Computed values

K3Na3SbAs2H3 (space group R3)
functional: DFT-HSE06
remark: doubtful: it includes the strain energy of another functional's geometry
excess enthalpy over a mechanical mixture of P3m1 KNaSbH and P3m1 KNaAsH: 2.764 meV atom⁻¹